InGa2P3 in P3m1, no. 156
functional: PBE
calculated bandgap: 0.73 eV

LuPb2AsS6 in P4/mmm
functional: PBE
calculated bandgap: 0.00 eV

Pb2ZnSeTe2 in P3m1, no. 156, under 3 GPa pressure
functional: PBE
calculated bandgap: 0.00 eV

WN in P63mc, no. 186
functional: HSE06
calculated bandgap: 0.00 eV

cubic LaAlO3 in Pm-3m, no. 221, under biaxial strain of -1.2% in the (111) plane
functional: PBE+D3(BJ)
calculated bandgap: 3.35 eV
experiment: unstrained LaAlO3 (amorphous): band gap = 5.6 eV

AuBiCl4 in Cmmm, no. 65
functional: GW (G₀W₀@PBE)
calculated bandgap: 1.80 eV

TiPt2S2Se4, sheet, +2% uniaxial strain along a shortest lattice vector, other dimensions held
functional: GFN1-xTB (tight binding)
calculated bandgap: 0.56 eV

Hf6ReGa2 in P-62m, no. 189
functional: LDA
calculated bandgap: 0.00 eV

TeSe5 in P1, no. 1, -1% [001] uniaxial strain
functional: revPBE+D3(BJ)
calculated bandgap: 0.34 eV

CoNiSi4 in R-3m, no. 166
functional: optB88-vdW
calculated bandgap: 0.00 eV

GeSi2O6 in C2, no. 5
functional: vdW-DF-cx
calculated bandgap: 4.30 eV

orthorhombic BaTiO3, under biaxial strain of -0.8% in the (001) plane
functional: GW (G₀W₀@PBE)
calculated bandgap: 3.63 eV
experiment: unstrained BaTiO3 (P4mm): band gap = 3.05 eV (ceramic, 298 K)

TaNb2CN2 in Immm, no. 71, +1.5% [010] uniaxial strain
functional: revPBE
calculated bandgap: 0.00 eV

cubic GeTe
functional: r²SCAN
calculated bandgap: 0.16 eV
experiment: GeTe (R3m): optical gap = 0.8 eV (crystalline, approximate absorption edge, probably Burstein-shifted above the true gap)

Pb2ZrTiO6 in Fm-3m, no. 225, under 2.5 GPa pressure
functional: WC
calculated bandgap: 2.33 eV

WTiSe4, sheet
functional: HSEsol
calculated bandgap: 0.00 eV